DFT results

DD-r2SCAN gives gallium-site calcium paired with gallium-site zinc (CaGa–ZnGa) in β-gallium(III) oxide (in its lowest form at each charge) (remark: the supercell may bias an open shell's anisotropy; not checked against measurements) a lowest of the three principal elastic dipole components, charge -1, Fermi level pinned to the VBM (positive = lattice dilation) of 15.4 eV, a middle eigenvalue of the elastic dipole tensor, charge state -1, EF at the valence band maximum (positive for lattice expansion) of 18.6 eV and an elastic dipole tensor, max. principal value (q = -1, EF at VBM, > 0 for expansion) of 23.4 eV.

r²SCAN predicts that silicon-site magnesium paired with interstitial sodium (Mg_Si–Na_i) in alpha-quartz silicon dioxide (in its lowest form at each charge) (remark: not checked against measurements) has a lowest of the three principal elastic dipole components, charge -1, Fermi level pinned to the VBM (positive = lattice dilation) of 3.4 eV, a middle eigenvalue of the elastic dipole tensor, charge state -1, EF at the valence band maximum (positive for lattice expansion) of 5.2 eV and an elastic dipole tensor, max. principal value (q = -1, EF at VBM, > 0 for expansion) of 14.0 eV.

r²SCAN gives interstitial tungsten (W_i) in zircon (ZrSiO4) (in the lowest form on its migration path) (remark: the supercell may bias an open shell's anisotropy; not checked against measurements) a lowest of the three principal elastic dipole components, charge +2, Fermi level pinned to the VBM (positive = lattice dilation) of 13.9 eV, a middle eigenvalue of the elastic dipole tensor, charge state +2, EF at the valence band maximum (positive for lattice expansion) of 15.0 eV and an elastic dipole tensor, max. principal value (q = +2, EF at VBM, > 0 for expansion) of 27.4 eV.

DD-r2SCAN gives aluminum-site hafnium paired with aluminum-site lithium (HfAl–LiAl) in w-aluminum nitride (in its lowest form at each charge) (remark: not checked against measurements) a lowest principal value of the force dipole tensor at defect charge q = 0 (positive when it dilates the crystal) of 7.1 eV, a middle principal value of the elastic dipole tensor Pij at q = 0 (positive = expands the crystal) of 17.7 eV and a P1 in the 0 charge state (elastic dipole principal values ordered P1 ≥ P2 ≥ P3, positive for dilatation of the crystal) of 19.5 eV.

r²SCAN predicts that indium-site silver (AgIn) in bixbyite indium(III) oxide (in its lowest form at each charge) (remark: the supercell may bias an open shell's anisotropy; not checked against measurements) has a lowest of the three principal elastic dipole components, charge -1, Fermi level pinned to the VBM (positive = lattice dilation) of 2.1 eV, a middle eigenvalue of the elastic dipole tensor, charge state -1, EF at the valence band maximum (positive for lattice expansion) of 4.9 eV and an elastic dipole tensor, max. principal value (q = -1, EF at VBM, > 0 for expansion) of 5.1 eV.

DD-r2SCAN predicts that boron-site beryllium paired with boron-site carbon (BeB–CB) in zinc-blende boron nitride (in its lowest form at each charge) (remark: the pair may not be bound; not checked against measurements) has a lowest of the three principal elastic dipole components, charge -2, Fermi level pinned to the VBM (positive = lattice dilation) of 6.7 eV, a middle eigenvalue of the elastic dipole tensor, charge state -2, EF at the valence band maximum (positive for lattice expansion) of 14.9 eV and an elastic dipole tensor, max. principal value (q = -2, EF at VBM, > 0 for expansion) of 29.1 eV.

r²SCAN predicts that zinc-site aluminum paired with a vacancy on the zinc sublattice (AlZn–VZn) in zinc-blende ZnSe (in its lowest form at each charge) (remark: not checked against measurements) has a lowest of the three principal elastic dipole components, charge -1, Fermi level pinned to the VBM (positive = lattice dilation) of -5.1 eV, a middle eigenvalue of the elastic dipole tensor, charge state -1, EF at the valence band maximum (positive for lattice expansion) of -5.1 eV and an elastic dipole tensor, max. principal value (q = -1, EF at VBM, > 0 for expansion) of -4.5 eV.

HSE gives oxygen-site fluorine paired with scandium-site zirconium (FO–ZrSc) in cubic scandia (in its lowest form at each charge) (remark: the supercell may bias an open shell's anisotropy; not checked against measurements) a lowest of the three principal elastic dipole components, charge -1, Fermi level pinned to the VBM (positive = lattice dilation) of 9.9 eV, a middle eigenvalue of the elastic dipole tensor, charge state -1, EF at the valence band maximum (positive for lattice expansion) of 11.0 eV and an elastic dipole tensor, max. principal value (q = -1, EF at VBM, > 0 for expansion) of 12.9 eV.

r²SCAN gives Zn replacing B in zinc blende boron arsenide (minimum-energy configuration at every charge state) (remark: not checked against measurements) a lowest principal value of the force dipole tensor at defect charge q = 0 (positive when it dilates the crystal) of 7.4 eV, a middle principal value of the elastic dipole tensor Pij at q = 0 (positive = expands the crystal) of 15.2 eV and a P1 in the 0 charge state (elastic dipole principal values ordered P1 ≥ P2 ≥ P3, positive for dilatation of the crystal) of 15.2 eV.

DD-r2SCAN predicts that S on O's site in rutile SnO2 in P42/mnm (in its lowest form at each charge) (remark: not checked against measurements) has a lowest principal value of the force dipole tensor at defect charge q = 0 (positive when it dilates the crystal) of 5.3 eV, a middle principal value of the elastic dipole tensor Pij at q = 0 (positive = expands the crystal) of 19.3 eV and a P1 in the 0 charge state (elastic dipole principal values ordered P1 ≥ P2 ≥ P3, positive for dilatation of the crystal) of 30.2 eV.

r²SCAN predicts that oxygen-site nitrogen paired with hafnium-site niobium (NO–NbHf) in monoclinic hafnia in No. 14 (in its lowest form at each charge) (remark: not checked against measurements) has a lowest principal value of the force dipole tensor at defect charge q = 0 (positive when it dilates the crystal) of -4.8 eV, a middle principal value of the elastic dipole tensor Pij at q = 0 (positive = expands the crystal) of -2.4 eV and a P1 in the 0 charge state (elastic dipole principal values ordered P1 ≥ P2 ≥ P3, positive for dilatation of the crystal) of -0.9 eV.

r²SCAN gives a tin-vacancy complex (SnGe–VGe) in diamond-cubic germanium (in its lowest form at each charge) a lowest of the three principal elastic dipole components, charge -1, Fermi level pinned to the VBM (positive = lattice dilation) of -18.8 eV, a middle eigenvalue of the elastic dipole tensor, charge state -1, EF at the valence band maximum (positive for lattice expansion) of -3.2 eV and an elastic dipole tensor, max. principal value (q = -1, EF at VBM, > 0 for expansion) of 1.9 eV.

HSE predicts that carbon-site chlorine paired with silicon-site vanadium in 4H-silicon carbide (in its lowest form at each charge) (remark: not checked against measurements) has a lowest of the three principal elastic dipole components, charge +3, Fermi level pinned to the VBM (positive = lattice dilation) of 0.0 eV, a middle eigenvalue of the elastic dipole tensor, charge state +3, EF at the valence band maximum (positive for lattice expansion) of 26.8 eV and an elastic dipole tensor, max. principal value (q = +3, EF at VBM, > 0 for expansion) of 27.3 eV.

HSE gives fluorine-site oxygen paired with a vacancy on the fluorine sublattice (OF–VF) in cubic calcium fluoride (in its lowest form at each charge) (remark: the supercell may bias an open shell's anisotropy; not checked against measurements) a lowest of the three principal elastic dipole components, charge +1, Fermi level pinned to the VBM (positive = lattice dilation) of 1.0 eV, a middle eigenvalue of the elastic dipole tensor, charge state +1, EF at the valence band maximum (positive for lattice expansion) of 1.8 eV and an elastic dipole tensor, max. principal value (q = +1, EF at VBM, > 0 for expansion) of 1.8 eV.

HSE gives gallium-site silver (AgGa) in CuAu-I ordered InGaAs2 in No. 115 (an ordered alloy, in its lowest form at each charge) (remark: the spin is unsure; not checked against measurements) a lowest principal value of the force dipole tensor at defect charge q = 0 (positive when it dilates the crystal) of -3.9 eV, a middle principal value of the elastic dipole tensor Pij at q = 0 (positive = expands the crystal) of 4.6 eV and a P1 in the 0 charge state (elastic dipole principal values ordered P1 ≥ P2 ≥ P3, positive for dilatation of the crystal) of 4.6 eV.

DD-r2SCAN gives lanthanum-site calcium paired with interstitial hydrogen (Ca_La–H_i) in rhombohedral LAO (in its lowest form at each charge) (remark: rough, as the host's stress is far from linear; the supercell may bias an open shell's anisotropy; not checked against measurements) a lowest of the three principal elastic dipole components, charge +1, Fermi level pinned to the VBM (positive = lattice dilation) of -0.9 eV, a middle eigenvalue of the elastic dipole tensor, charge state +1, EF at the valence band maximum (positive for lattice expansion) of 1.4 eV and an elastic dipole tensor, max. principal value (q = +1, EF at VBM, > 0 for expansion) of 7.0 eV.